First-principles data

Crystal & Symmetry & System & Method & Result \\
\hline
tetragonal Zr2Fe & I4/mmm & - & PBEsol & magnetic moment per atom 0.23 μ_B/atom \\
trigonal gadolinium indate & P-3m1 & 2 + 2 superlattice & PBEsol & electron effective mass m* 0.31 m_0 \\